Simulation summary

In4 La3 Rh4 (space group Immm) by DFT (r2SCAN) -> average volume per atom 22.5 A^3/atom